DFT results

With r2SCAN on r2SCAN+rVV10 geometries, we obtain for a surface Ti atom (bonded to 5 N, and to N of the adsorbate; 0.1 Å below the adsorbate-free surface's top heavy atom) beside intact adsorbed imidazole on bare TiN(100) surface (coverage 0.86 per nm²) (remark: the hole is probably overscreened in this small cell) a Bader charge of Ti (with the core hole, counting its charge) of 1.50 e.